Calculated properties

a 2-atom W cluster on Si(100)-(2×1), with one OH and one H on each dimer, and every OH on the same side of the row, lowest form found, including any reaction with the surface | GGA-PBEsol (remark: the same calculation in r2SCAN+rVV10 missed its lab check; an atom lies within the surface; it reacts with the surface, and a lower structure may well be missing) | cluster binding energy per atom vs. separated adatoms on the surface (positive = bound): 0.25 eV | energy per atom relative to the bulk metal: 3.18 eV | Eb/n relative to isolated gas-phase atoms (positive = bound): 5.96 eV
Sb_2 on low-temperature (α) cristobalite SiO2(101), 4.9 F·nm⁻², most stable configuration found, no reaction with the surface | GGA-PBEsol (remark: the same calculation in r2SCAN+rVV10 missed its lab check) | cluster binding energy per atom vs. separated adatoms on the surface (positive = bound): 1.75 eV | reaction energy for cluster(N) → cluster(N−1) + isolated adatom, all adsorbed: 3.50 eV | Eb/n relative to isolated gas-phase atoms (positive = bound): 1.78 eV
6-atom Au cluster on TiN(111) capped by 1 ML NH occupying the N sites of the following layer, most stable configuration found, no reaction with the surface | GGA-PBEsol (remark: the same calculation in r2SCAN+rVV10 missed its lab check; a larger cell may hold a lower, longer shape; an idealized termination) | cluster binding energy per atom vs. separated adatoms on the surface (positive = bound): 0.72 eV | reaction energy for cluster(N) → cluster(N−1) + isolated adatom, all adsorbed: 1.14 eV | energy per atom relative to the bulk metal: 1.29 eV | Eb/n relative to isolated gas-phase atoms (positive = bound): 2.44 eV | binding energy relative to separate adsorbed clusters of 4 and 2 atoms (positive if bound): 1.37 eV | binding energy relative to separate adsorbed clusters of 3 and 3 atoms (positive if bound): 1.19 eV
Ta_2/AlN(10-10) (clean surface), most stable configuration found, no reaction with the surface | r2SCAN+rVV10 (remark: this method missed its lab check; rests on an intact structure that is metastable against reacting with the surface) | cluster binding energy per atom vs. separated adatoms on the surface (positive = bound): 0.61 eV | reaction energy for cluster(N) → cluster(N−1) + isolated adatom, all adsorbed: 1.21 eV | energy per atom relative to the bulk metal: 3.06 eV | Eb/n relative to isolated gas-phase atoms (positive = bound): 5.24 eV
adsorbed cobalt cluster of 5 atoms on single-layer MoSe2, most stable configuration found, no reaction with the surface | GGA-PBEsol (remark: the same calculation in r2SCAN+rVV10 missed its lab check; rests on an intact structure that is metastable against reacting with the surface) | cluster binding energy per atom vs. separated adatoms on the surface (positive = bound): 0.69 eV | reaction energy for cluster(N) → cluster(N−1) + isolated adatom, all adsorbed: 0.96 eV | energy per atom relative to the bulk metal: 2.19 eV | Eb/n relative to isolated gas-phase atoms (positive = bound): 3.63 eV | binding energy relative to separate adsorbed clusters of 3 and 2 atoms (positive if bound): 1.58 eV
a 4-atom Zn cluster on bare α-Al2O3(0001), lowest form found, unreacted with the surface | GGA-PBEsol (remark: the same calculation in r2SCAN+rVV10 missed its lab check) | cluster binding energy per atom vs. separated adatoms on the surface (positive = bound): 0.46 eV | reaction energy for cluster(N) → cluster(N−1) + isolated adatom, all adsorbed: 0.86 eV | energy per atom relative to the bulk metal: 0.83 eV | Eb/n relative to isolated gas-phase atoms (positive = bound): 0.75 eV | binding energy relative to separate adsorbed clusters of 2 and 2 atoms (positive if bound): 0.94 eV
a 4-atom Ti cluster on bare tetragonal W2N(001), of the β-Mo2N type, lowest form found, unreacted with the surface | GGA-PBEsol (remark: the same calculation in r2SCAN+rVV10 missed its lab check; rests on an intact structure that is metastable against reacting with the surface; the surface is metastable, as it has a lower form) | cluster binding energy per atom vs. separated adatoms on the surface (positive = bound): 0.50 eV | reaction energy for cluster(N) → cluster(N−1) + isolated adatom, all adsorbed: 1.17 eV | energy per atom relative to the bulk metal: -0.16 eV | Eb/n relative to isolated gas-phase atoms (positive = bound): 5.99 eV | binding energy relative to separate adsorbed clusters of 2 and 2 atoms (positive if bound): 1.33 eV
a 2-atom Sn cluster on Ru(0001), lowest form found, unreacted with the surface | r2SCAN+rVV10 (remark: this method missed its lab check) | cluster binding energy per atom vs. separated adatoms on the surface (positive = bound): 0.08 eV | reaction energy for cluster(N) → cluster(N−1) + isolated adatom, all adsorbed: 0.15 eV | Eb/n relative to isolated gas-phase atoms (positive = bound): 4.78 eV
2-atom Ta cluster on bare NiSi(010), in the setting Pnma, whose b is the shortest axis, most stable structure found, including reactions with the surface | r2SCAN+rVV10 (remark: this method missed its lab check; may include a change of the surface itself; it reacts with the surface, and a lower structure may well be missing; the thin slab distorts; the surface is metastable, as it has a lower form) | cluster binding energy per atom vs. separated adatoms on the surface (positive = bound): 0.13 eV | energy per atom relative to the bulk metal: 0.38 eV | Eb/n relative to isolated gas-phase atoms (positive = bound): 7.92 eV
3-atom Mo cluster on a free-standing MoS2 monolayer with 1/16 of the top-layer S atoms removed, most stable configuration found, no reaction with the surface | GGA-PBEsol (remark: the same calculation in r2SCAN+rVV10 missed its lab check; each separated part has a vacancy of its own; rests on an intact structure that is metastable against reacting with the surface; the flat form isn't level) | cluster binding energy per atom vs. separated adatoms on the surface (positive = bound): 0.15 eV | reaction energy for cluster(N) → cluster(N−1) + isolated adatom, all adsorbed: -0.14 eV
Mo_4 on clean distorted-cubic TaN(100), most stable configuration found, no reaction with the surface | GGA-PBEsol (remark: the same calculation in r2SCAN+rVV10 missed its lab check; rests on an intact structure that is metastable against reacting with the surface; a soft, vacancy-free slab, unlike the real crystal) | cluster binding energy per atom vs. separated adatoms on the surface (positive = bound): 1.54 eV | reaction energy for cluster(N) → cluster(N−1) + isolated adatom, all adsorbed: 2.65 eV | energy per atom relative to the bulk metal: 1.69 eV | Eb/n relative to isolated gas-phase atoms (positive = bound): 5.43 eV | binding energy relative to separate adsorbed clusters of 2 and 2 atoms (positive if bound): 2.58 eV
cluster of 2 W atoms on a single layer of 1T-HfS2, most stable configuration found, no reaction with the surface | r2SCAN+rVV10 (remark: this method missed its lab check; rests on an intact structure that is metastable against reacting with the surface) | cluster binding energy per atom vs. separated adatoms on the surface (positive = bound): -0.38 eV | reaction energy for cluster(N) → cluster(N−1) + isolated adatom, all adsorbed: -0.76 eV | energy per atom relative to the bulk metal: 4.39 eV | Eb/n relative to isolated gas-phase atoms (positive = bound): 3.96 eV
3-atom In nucleus on a Cu(100) substrate, most stable configuration found, no reaction with the surface | r2SCAN+rVV10 (remark: this method missed its lab check) | cluster binding energy per atom vs. separated adatoms on the surface (positive = bound): 0.02 eV | reaction energy for cluster(N) → cluster(N−1) + isolated adatom, all adsorbed: 0.03 eV | Eb/n relative to isolated gas-phase atoms (positive = bound): 3.15 eV